Simulation summary

According to DFT-r2SCAN, brittle cleavage parallel to the (100) crystallographic plane of TeZn (F4̄3m) (split across an interplanar gap of 1.53 Å, exposing zinc on one face and tellurium on the opposite face) has a normal traction Tn at rigid opening δ = 0.15 Å of 5.03 GPa, a normal traction Tn at rigid opening δ = 0.3 Å of 9.06 GPa, a normal traction Tn at rigid opening δ = 0.45 Å of 12.0 GPa, a normal traction Tn at rigid opening δ = 0.6 Å of 14.3 GPa, a normal traction Tn at rigid opening δ = 0.8 Å of 15.9 GPa and a normal traction Tn at rigid opening δ = 0.97 Å of 16.1 GPa. At the DFT-r2SCAN level, brittle cleavage parallel to the (100) crystallographic plane of CSi (F4̄3m) (split across an interplanar gap of 1.09 Å, exposing silicon on one face and carbon on the opposite face) shows a normal traction Tn at rigid opening δ = 0.15 Å of 41.7 GPa, a normal traction Tn at rigid opening δ = 0.3 Å of 72.8 GPa, a normal traction Tn at rigid opening δ = 0.45 Å of 88.6 GPa, a normal traction Tn at rigid opening δ = 0.54 Å of 89.6 GPa, a normal traction Tn at rigid opening δ = 0.6 Å of 90.3 GPa and a normal traction Tn at rigid opening δ = 0.8 Å of 80.6 GPa. At the DFT-r2SCAN level, cleavage fracture on a (001) plane decorated with Co_Mo substitutional defects in MoSi₂ (I4/mmm) (C11b structure, 2.44 Co per nm² or 1 per 4 primitive cells of the plane, charge-neutral cell, cleaved between atomic planes 1.33 Å apart, Si-terminated on both sides) shows a normal traction Tn at rigid opening δ = 2.2 Å of 4.43 GPa. According to DFT-r2SCAN, cleavage on the (011) plane of PtSi (Pnma) (MnP-type structure, axes b < a < c, cut between atomic planes 1.03 Å apart, with Si outermost on both sides) (remark: in r2SCAN the structure is unstable, or nearly so, even before it's strained) has a normal traction Tn at rigid opening δ = 0.15 Å of 14.8 GPa, a normal traction Tn at rigid opening δ = 0.3 Å of 21.4 GPa, a normal traction Tn at rigid opening δ = 0.45 Å of 23.2 GPa, a normal traction Tn at rigid opening δ = 0.6 Å of 22.2 GPa, a normal traction Tn at rigid opening δ = 0.8 Å of 18.7 GPa and a normal traction Tn at rigid opening δ = 1.05 Å of 13.3 GPa. At the DFT-r2SCAN level, brittle cleavage parallel to the (101̄0) crystallographic plane of Si (P6₃/mmc) (hexagonal diamond, interplanar spacing at the cut 2.21 Å) shows a normal traction Tn at rigid opening δ = 1.4 Å of 11.5 GPa, a normal traction Tn at rigid opening δ = 1.9 Å of 3.82 GPa, a normal traction Tn at rigid opening δ = 2.6 Å of 1.02 GPa and a normal traction Tn at rigid opening δ = 3.6 Å of 0.18 GPa.